Computed values

Task: estimate the PBE result for Na2PtO2 (space group Immm) (+2.4% biaxial strain in the (001) plane, other dimensions held).
Answer: mean distance to the nearest neighbour 2.215 Å, shortest distance from O to its first shell of neighbours 2.086 Å and longest distance from O to its first shell of neighbours 2.086 Å

Task: estimate the PBEsol result for a 2D sheet of SnPtTe4 (+1.2% biaxial strain in its plane).
Answer: mean distance to the nearest neighbour 2.732 Å, height between the outermost atoms 3.251 Å, shortest distance from Pt to its first shell of neighbours 2.693 Å and longest distance from Pt to its first shell of neighbours 2.694 Å

Q: What does PBE give for tetragonal In3PSb2 (space group I-4m2) (+1.5% biaxial strain in the (001) plane, other dimensions held)?
A: The mean distance to the nearest neighbour is 2.777 Å, the shortest distance from In to its first shell of neighbours is 2.689 Å and the longest distance from In to its first shell of neighbours is 2.865 Å.

Q: What does PBE give for orthorhombic Zr2VCo3Si3 (space group Amm2) (on the lattice of Zr2VRu3Si3)?
A: The mean distance to the nearest neighbour is 2.525 Å and the mean distance from the Co site to its 12 nearest neighbours is 2.774 Å.

Q: What does PBE give for monoclinic Ga3InN4 (space group C2/m) (on the lattice of Sc3InN4)?
A: The mean distance to the nearest neighbour is 2.061 Å and the mean distance from the Ga site to its 6 nearest neighbours is 2.278 Å.

Task: estimate the PBE result for a 2D sheet of HfMoS4.
Answer: mean distance to the nearest neighbour 2.458 Å, height between the outermost atoms 3.164 Å, lattice constant a 3.328 Å, lattice constant b 5.894 Å and mean distance from the Hf site to its 6 nearest neighbours 2.542 Å

Task: estimate the PBEsol result for cubic BaTiO3 (space group Pm-3m) (+0.75% shear strain between [001] and [110]).
Answer: mean distance to the nearest neighbour 2.156 Å, shortest distance from O to its first shell of neighbours 1.992 Å and longest distance from O to its first shell of neighbours 1.992 Å

Q: What does LDA give for a 2D sheet of WSSe?
A: The mean distance to the nearest neighbour is 2.426 Å, the height between the outermost atoms is 3.223 Å, the lattice constant a is 3.182 Å and the mean distance from the W site to its 6 nearest neighbours is 2.445 Å.